## Al₅Co₂Cu₂Ni in No. 99
DFT-LDA results
density of states within about 0.4 eV of the Fermi level: 0.388 states/eV per atom
spin polarisation near the Fermi level: 2.28 %
largest spin moment on one atom: 0.405 μB

## Ni2Al5 in C2/m, (110) surface, 10.6 Å film
DFT-LDA results
remark: doubtful: it includes the strain energy of another functional's geometry
surface energy: 1.64 J/m²

## Ge₂HfN₈Si₃ in No. 8
revTPSS results
hole mass (harmonic mean over directions): 0.591 m_e

## tetragonal ClOY
GGA-PBEsol results
calculated smallest direct gap: 4.998 eV

## HfZr3O8 in Pmm2, neutral O vacancy (site 5 of 6), 24-atom cell, from the pure elements
GGA-PBE results
remark: doubtful: it includes the strain energy of another functional's geometry
formation energy: 5.67 eV

## hcp Cd in No. 194, (0001) surface, d_slab = 10.6 Å
SCAN results
remark: doubtful: it includes the strain energy of another functional's geometry
surface energy: 0.27 J/m²
lab value: Cd (phase not stated): mean surface energy 0.675 J/m² (563 to 573 K)

## O₂Ti, thin (001)-oriented layer, thickness ≈ 9 Å
DFT-LDA results
lattice constant a: 4.543 Å
mean distance to the nearest neighbour: 1.795 Å
height between the outermost atoms: 7.505 Å

## rutile MoO2 in P42/mnm, (001) surface, 8.0 Å film
GGA-PBE results
work function: 4.03 eV
lab value: MoO2 (P21/c): work function 5.9 eV (photoemission spectroscopy)

## orthorhombic tridymite (O₂Si) in No. 20, (110) surface, d_slab = 13.1 Å
GGA-PBE results
remark: doubtful: it includes the strain energy of another functional's geometry
surface energy: 1.64 J/m²
lab value: O2Si (amorphous): mean surface energy 0.26 J/m² (296 K, total surface energy, anhydrous, heat of solution)

## Cl₃K₂Na in No. 139, (110) surface, d_slab = 9.3 Å
GGA-PBE results
electron affinity: 1.43 eV

## Al8P4Sb3As in R3m, neutral Sb vacancy, 32-atom cell
GGA-PBEsol results
calculated gap between filled and empty levels: 0.000 eV

## MnP-type NiSi in No. 62, (100) surface, d_slab = 7.6 Å
GGA-PBEsol results
surface energy: 2.42 J/m²

## Fe in No. 225, (001) surface, d_slab = 9.1 Å
GGA-PBEsol results
remark: doubtful
density of states within about 0.2 eV of the Fermi level: 1.063 states/eV per atom
spin polarisation near the Fermi level: -6.56 %
largest spin moment on one atom: 2.559 μB

## ordered Zn₀.₅Hg₀.₅Te in No. 115
RPBE results
volume: 34.9 Å³ per atom

## Si₄TaTi in No. 22, neutral antisite Si on the Ta sublattice, periodic cell with 48 atoms
vdW-DF-C09 results
density of states within about 0.4 eV of the Fermi level: 0.345 states/eV per atom

## La₂O₂Se in No. 164, (112̄0) surface, d_slab = 4.0 Å
GGA-PBEsol results
electron affinity: 2.02 eV

## vacancy-ordered double perovskite Cs2WCl6 in Fm-3m, (111) surface, 6.1 Å film
GGA-PBE results
remark: doubtful: the average over energy may be far from the value at the Fermi level itself, and can even change the other way
density of states within about 0.2 eV of the Fermi level: 1.563 states/eV per atom

## yellow ITl, two-dimensional structure, 2 monolayers
DFT-LDA results
ionization potential: 5.37 eV
lab value: ITl (Cmcm): ionisation energy 5.6 eV (p-type)

## Ge₂Hf in No. 63, neutral Hf-site vacancy, periodic cell with 30 atoms
GGA-PBEsol results
mean outward shift of the defect site's first shell of neighbours: -0.106 Å
largest shift of a host atom: 0.198 Å

## ordered Sn₀.₅Ge₀.₅Se in No. 26
DFT-LDA results
calculated band gap: 0.48 eV

## LaPd2Sb2 in P4/nmm
DFT-LDA results
lattice constant a: 4.619 Å
lattice constant c: 10.25 Å
density: 9.044 g/cm³
mean distance to the nearest neighbour: 2.758 Å
shortest distance between two atoms: 2.558 Å
lab value: a = 4.568, c = 10.266 Å (CaBe2Ge2 type, polycrystal, x-ray diffraction)

## NbP in No. 109, (110) surface, d_slab = 12.9 Å
GGA-PBE results
remark: doubtful: it includes the strain energy of another functional's geometry
surface energy: 2.16 J/m²

## CuO in No. 131, (101) surface, d_slab = 5.0 Å
PBE+D3(BJ) results
remark: doubtful: it includes the strain energy of another functional's geometry
surface energy: 0.85 J/m²

## ordered Ta₀.₅Nb₀.₅N in No. 174
GGA-PBE results
lattice constant a: 5.235 Å
lattice constant c: 5.838 Å
density: 10.85 g/cm³
mean distance to the nearest neighbour: 2.088 Å
mean distance from Nb to its 6 nearest neighbours: 2.181 Å

## MoTaW in No. 156, (112̄0) surface, d_slab = 11.3 Å
PET-OMat-S (machine-learned potential) results
surface energy: 2.84 J/m²

## Mo2Si3C5 in Imm2
r²SCAN results
volume: 11.5 Å³ per atom

## ordered Al₀.₇₅Ga₀.₂₅Te₀.₇₅Se₀.₂₅ in No. 71
SevenNet-l3i5 (machine-learned potential) results
shear modulus (Hill average): 29.88 GPa
Young's modulus (Hill average): 72.88 GPa
highest zone-centre vibration of the computed cell: 273.0 cm⁻¹
Poisson's ratio (Hill average): 0.220
longitudinal speed of sound in a polycrystal: 3.968 km/s
transverse speed of sound in a polycrystal: 2.378 km/s

## ordered CsO₃Br₀.₅Cl₀.₅ in No. 8
GGA-PBEsol results
lowest optical phonon at the zone centre (negative if imaginary): 44.10 cm⁻¹
mean electronic relative permittivity: 2.770

## ordered Hf₀.₅Zr₀.₅ in No. 187, (112̄0) surface, d_slab = 4.8 Å
GGA-PBE results
density of states within about 0.2 eV of the Fermi level: 1.244 states/eV per atom

## WC-type NW, neutral W-site vacancy, 36-atom supercell, W-rich conditions
WC results
remark: doubtful: it includes the strain energy of another functional's geometry
formation energy: -2.42 eV

## ScInN2 in P4/mmm, (110) surface, 4.5 Å film
SevenNet-0 (machine-learned potential) results
surface energy: 0.81 J/m²

## LiMg₂Pt in No. 225, (110) surface, d_slab = 11.3 Å
GGA-PBE results
work function: 3.82 eV